First-principles data

polar orthorhombic (Pca21) Hf0.5Zr0.5O2 with La on 12.5% of the cation sites and compensating vacancies on 3.12% of the O sites, clamped to the polar phase's (001) plane at -2% biaxial strain, in its own lowest orientation, one quasi-random Hf14Zr14La4O62 cell by HSE06 on r2SCAN+rVV10 geometries (remark: not checked against measurements) → energy relative to the monoclinic film -16.6 meV per formula unit